Simulation summary

The (100) surface of K2NiF4-type Ca2SiO4 (I4/mmm) (3.6 Å film) was studied in PBEsol+D3(BJ), where its CBM depth below vacuum equals 1.47 eV.
Within HSE06, F3 Ge3 O4 P1 (P1) is found to have a calculated maximum gap around the Fermi energy of 5.399 eV, a calculated E_LUMO − E_HOMO of 5.399 eV, a G_Hill of 7.55 GPa, a Young's modulus (Voigt–Reuss–Hill average) of 17.73 GPa and a Poisson's ratio (Voigt–Reuss–Hill average) of 0.175.
Within HSE06, Nb1 Zn3 (P-6m2) is found to have a density of states within about 0.4 eV of the Fermi energy of 0.496 states/eV per atom.
Within PBEsol, a (10-10)-oriented surface of Ca2 Cu3 Zn1 (P63/mmc) (9.2 Å film) is found to have a surface energy σ of 0.78 J m-2.
A (110) surface slab of Sn4 Sr3 Zn2 (about 9 Å thick (on the ordered crystal's own axes), with Pb for the outermost Sn) was studied in HSE06, where its calculated band gap Eg equals 0.00 eV.
Within HSE06, As substituting for Si (5-fold site) in Mg5Si3 (Fmmm) (1 in 12) is found to have a density of states within about 0.4 eV of the Fermi energy of 0.229 states/eV per atom.
Within mBEEF, a (10-10)-oriented surface of Cl6 La1 Na3 (R-3) (8.1 Å film) (remark: doubtful: it includes the strain energy of another functional's geometry) is found to have a surface energy σ of 0.25 J m-2.
The V_C⁰ defect (site 4 of 4) in Al2 C4 Nb1 Ti5 (P3m1) (48-atom cell) was studied in r²SCAN, where its average outward movement of the atoms coordinating the defect site equals 0.074 Å and its largest atomic shift in the host crystal equals 0.079 Å.
Within PBEsol, Ac1 Li3 P2 (P-3m1) is found to have an incompressibility of 57 GPa.
The Au_Pd defect in Ba1 P1 Pd2 (I41/amd) (1 in 16) was studied in r2SCAN+SOC, where its density of states within about 0.4 eV of the Fermi energy equals 0.308 states/eV per atom.
Within r2SCAN+SOC, the C_i⁰ defect in Ca2 Ga3 Hf1 Pt4 (P-4m2) (30-atom cell, from the pure elements) (remark: doubtful: it includes the strain energy of another functional's geometry) is found to have an E_form of 1.24 eV.
Au1 Ni2 Sn2 (P3m1) was studied in r²SCAN, where its density of states within about 0.4 eV of the Fermi energy equals 0.370 states/eV per atom.
The Ge_Si⁰ defect (site 8 of 8) in C1 Ge1 Si2 (Cm) (48-atom cell) was studied in HSE06, where its density of states within about 0.4 eV of the Fermi energy equals 0.120 states/eV per atom.
A neutral Ge interstitial in FeNi2GeO6 (R3) (40-atom cell) was studied in MS1, where its density of states within about 0.4 eV of the Fermi energy equals 0.109 states/eV per atom, its DOS spin polarization near EF equals -47.81 %, its net spin magnetisation per cell equals 36 μ_B and its maximum local spin moment equals 4.127 μ_B.
Within HSE06, Ge4 S1 Se1 Te2 (R3m) is found to have a calculated maximum gap around the Fermi energy of 0.571 eV and a calculated E_LUMO − E_HOMO of 0.571 eV.
Be6 S5 Se1 (P31m) was studied in rev-vdW-DF2, where its incompressibility equals 41 GPa.
Au4 Ba3 (Immm) was studied in MACE-MPA-0 (machine-learned potential), where its lowest optical phonon frequency at Γ (imaginary shown as negative) equals 29.11 cm^-1.
Within r²SCAN, the Al_Ga defect in Ga6 N1 Ta10 (P-31m) (1 in 12) is found to have an a of 7.685 Å, a length of lattice vector c of 5.231 Å, an average distance from the dopant site to its 12 nearest neighbors of 2.842 Å and a relative change in volume per atom of 0.170 %.
Within HSE06, a (11-20)-oriented surface of C1 N1 Ta1 W1 (P-6m2) (4.4 Å film) (remark: doubtful: it includes the strain energy of another functional's geometry) is found to have a surface energy σ of 3.63 J m-2.
Within r2SCAN+D3(BJ)-ATM, the V_Zn⁰ defect (5-fold site) in Ca2 Ga1 Ge4 Zn3 (P-4m2) (30-atom cell) is found to have a density of states within about 0.4 eV of the Fermi energy of 0.243 states/eV per atom.
The In_i⁰ defect in Bi1 In2 Pd8 (P4/mmm) (33-atom cell, from the pure elements) was studied in MACE-MPA-0 (machine-learned potential), where its E_form equals -0.09 eV.
A (110)-oriented surface of Ag3 Ga2 Sc2 (Cmmm) (12.0 Å film) was studied in PBEsol, where its density of states within about 0.2 eV of the Fermi energy equals 0.601 states/eV per atom.
Fe2 Mn1 Ni2 Pt1 (P4mm) was studied in PBEsol+DMFT (remark: not the ground state), where its largest long-lived d-shell local moment in the paramagnetic state equals 3.404 μ_B and its largest unscreened (instantaneous) d-shell local moment equals 3.594 μ_B.
Within r2SCAN-L, perovskite CsCaH3 (Pm-3m) is found to have an effective mass of electrons of 0.49 mₑ.